Simulation summary

crystal  space group  system  functional  calculated bandgap [eV]
MoN2F4  P-1  -  HISS  3.37
TiHfSSe₃  No. 156  external pressure of 1 GPa  rVV10  0.00
MgIn2ZnF6  Fm-3m  -  GAM  2.81
HfNbSe₃Te  No. 156  -  r2SCAN+rVV10  0.00
GeSi3  P2/m  -  HSE06 hybrid DFT  0.75
ScAl5N6  P3m1  +1.5% biaxial strain in the (0001) plane  r2SCANh  4.14
Cs2K2Mg4SbAs3  I4mm  -0.75% biaxial strain in the (001) plane  PBEsol+D3(BJ)  1.20
ScInSb2Te6  R3m  -  SCAN+rVV10  0.00